Q: What does harmonic transition-state theory on rev-vdW-DF2 give for the reaction Si2H6* → SiH3SiH2* + H* on Si-terminated tetragonal WSi2(112) (remark: this method missed its lab check on barriers)?
A: The log10(k_f/s⁻¹) at 200 °C is 9.7, the log10(k_f/s⁻¹) at 300 °C is 10.0, the log10(k_f/s⁻¹) at 400 °C is 10.3, the lg(k_rev/s⁻¹) at 300 °C, site-normalised, unit coverages is -0.1 and the reactive sticking coefficient at 300 °C (log10) is -1.9.

Task: estimate the harmonic transition-state theory on rev-vdW-DF2 result for SiI2(CH3)2* → SiI(CH3)2* + I* on Mo(110) (remark: this method missed its lab check on barriers; it probably has a faster way to split; further bonds break past the saddle).
Answer: log10(k_f/s⁻¹) at 200 °C 12.4, log10(k_f/s⁻¹) at 300 °C 12.4, log10(k_f/s⁻¹) at 400 °C 12.4, lg(k_rev/s⁻¹) at 300 °C, site-normalised, unit coverages 7.6 and reactive sticking coefficient at 300 °C (log10) 0.0

Task: estimate the harmonic transition-state theory on rev-vdW-DF2 result for surface decomposition of SiHN(CH3)2* to SiN(CH3)2* + H* on the Si termination of Mo3Si(110) (remark: this method missed its lab check on barriers).
Answer: log10(k_f/s⁻¹) at 200 °C 10.5, log10(k_f/s⁻¹) at 300 °C 11.1 and log10(k_f/s⁻¹) at 400 °C 11.5

Q: What does harmonic transition-state theory on rev-vdW-DF2 give for AlF2I(ads) → AlFI(ads) + F(ads) on CoAl(110) with mixed Al/Co termination (remark: this method missed its lab check on barriers; a pose with a barely broken bond is lower)?
A: The log10(k_f/s⁻¹) at 200 °C is 6.5, the log10(k_f/s⁻¹) at 300 °C is 7.7 and the log10(k_f/s⁻¹) at 400 °C is 8.5.

Q: What does harmonic transition-state theory on r2SCAN+rVV10//rev-vdW-DF2 give for NH2NH* → NHNH* + H* on Rh(111) (remark: the same calculation in rev-vdW-DF2 missed its lab check on barriers; the slab's lower magnetic state isn't used)?
A: The log10(k_f/s⁻¹) at 200 °C is 3.5, the log10(k_f/s⁻¹) at 300 °C is 5.2, the log10(k_f/s⁻¹) at 400 °C is 6.5 and the lg(k_rev/s⁻¹) at 300 °C, site-normalised, unit coverages is 5.4.

Task: estimate the harmonic transition-state theory on r2SCAN+rVV10//rev-vdW-DF2 result for Co/Si-terminated CoSi2(110): SiH3OC(CH3)(CHC(CH3)(O))* -> acac* + SiH3* (acac: acetylacetonate) (remark: the same calculation in rev-vdW-DF2 missed its lab check on barriers; a lower, chelated state may have been missed; it probably has a faster way to split).
Answer: log10(k_f/s⁻¹) at 200 °C 3.0, log10(k_f/s⁻¹) at 300 °C 4.6 and log10(k_f/s⁻¹) at 400 °C 5.7

Task: estimate the harmonic transition-state theory on r2SCAN+rVV10//rev-vdW-DF2 result for the reaction Ti(CH3)2(Cp)* → Ti(CH3)2* + (Cp)* on Si-terminated C49-TiSi2(021) (axes a < c < b) (remark: the same calculation in rev-vdW-DF2 missed its lab check on barriers).
Answer: log10(k_f/s⁻¹) at 200 °C -4.6, log10(k_f/s⁻¹) at 300 °C -1.3 and log10(k_f/s⁻¹) at 400 °C 1.0

Task: estimate the harmonic transition-state theory on r2SCAN+rVV10//rev-vdW-DF2 result for the reaction Mo(C6H6)* → Mo* + C6H6* on Si-terminated hexagonal MoSi2(10-11) (remark: the same calculation in rev-vdW-DF2 missed its lab check on barriers; the saddle has no imaginary mode on a rigid slab; a much lower path may exist; DFT didn't follow the whole path).
Answer: log10(k_f/s⁻¹) at 200 °C -17.9, log10(k_f/s⁻¹) at 300 °C -12.6, log10(k_f/s⁻¹) at 400 °C -8.8 and lg(k_rev/s⁻¹) at 300 °C, site-normalised, unit coverages 5.7

Task: estimate the harmonic transition-state theory on rev-vdW-DF2 result for the reaction Ta(CH3)3(NH3)Cl2* → Ta(CH3)2(NH3)Cl2* + CH3* on N-terminated ε-TaN(10-11) (remark: this method missed its lab check on barriers; the barrier may be far too high, as the path may not begin at the reactant's lowest pose).
Answer: log10(k_f/s⁻¹) at 200 °C 6.9, log10(k_f/s⁻¹) at 300 °C 8.1, log10(k_f/s⁻¹) at 400 °C 8.9 and lg(k_rev/s⁻¹) at 300 °C, site-normalised, unit coverages -6.0

Q: What does harmonic transition-state theory on r2SCAN+rVV10//rev-vdW-DF2 give for surface decomposition of C2H5* to C2H4* + H* on the Al termination of Al3Ta(110) (remark: the same calculation in rev-vdW-DF2 missed its lab check on barriers)?
A: The log10(k_f/s⁻¹) at 200 °C is -0.5, the log10(k_f/s⁻¹) at 300 °C is 1.8, the log10(k_f/s⁻¹) at 400 °C is 3.5 and the lg(k_rev/s⁻¹) at 300 °C, site-normalised, unit coverages is 9.2.

Task: estimate the harmonic transition-state theory on r2SCAN+rVV10//rev-vdW-DF2 result for the reaction Al(Me-amd)(C2H5)* → Al(Me-amd)* + C2H5* on Al/Rh-terminated RhAl(110) (Me-amd: N,N'-dimethylacetamidinate) (remark: the same calculation in rev-vdW-DF2 missed its lab check on barriers).
Answer: log10(k_f/s⁻¹) at 200 °C 7.9, log10(k_f/s⁻¹) at 300 °C 8.9, log10(k_f/s⁻¹) at 400 °C 9.7 and lg(k_rev/s⁻¹) at 300 °C, site-normalised, unit coverages 7.7

Q: What does harmonic transition-state theory on rev-vdW-DF2 give for CH3NCH2(ads) → CH3NCH(ads) + H(ads) on CoSi(100) with mixed Co/Si termination (remark: this method missed its lab check on barriers)?
A: The log10(k_f/s⁻¹) at 200 °C is 8.3, the log10(k_f/s⁻¹) at 300 °C is 9.3, the log10(k_f/s⁻¹) at 400 °C is 10.0, the lg(k_rev/s⁻¹) at 300 °C, site-normalised, unit coverages is 10.4 and the reactive sticking coefficient at 300 °C (log10) is 0.0.